DFT results

We ran r²SCAN+rVV10 on the (10-12) Bi3OTe3 surface (#176) and found that its E_surf is 0.36 J/m2.
When the (001) Zr2GaBi2Sb surface (#115) is calculated with r2SCAN meta-GGA, the E_surf is 0.62 J/m2.
When the (10-1) Nd(NH2SO3)3·2H2O surface (#2) is calculated with r²SCAN+D4 (remark: perhaps lowered by a distortion), the E_surf is 0.32 J/m2.
When the (100) AlIr2O6 surface (#14) is calculated with r2SCAN meta-GGA, the E_surf is 1.82 J/m2.